Computed values

C₂H₁₀CeCl₃O₃ in P1̄ by r2SCAN+rVV10 => second-order elastic constant C$_{11}$ 37.4 GPa, second-order elastic constant C$_{12}$ 20.1 GPa, second-order elastic constant C$_{13}$ 8.4 GPa, second-order elastic constant C$_{22}$ 46.9 GPa, second-order elastic constant C$_{23}$ 11.8 GPa, second-order elastic constant C$_{33}$ 22.4 GPa
tetragonal HfPb$_{2}$O$_{6}$ in P4$_{2}$/mnm by r²SCAN => hole effective mass in the ab plane 1.9 m0, m$_{h}$* along c 2.2 m0
orthorhombic PtMo$_{12}$Si$_{3}$ in Pmmm by r²SCAN => lightness in the CIE L*a*b* color space 83, a* coordinate in CIELAB color space 1, b* coordinate in CIELAB colour space 1, CIE 1976 a,b chroma 1
trigonal Zn$_{4}$B$_{2}$S$_{6}$O$_{25}$ in P-3 by r²SCAN => m$_{e}$* in the ab plane 0.65 m0, electron effective mass m$_{e}$* along the c direction 0.53 m0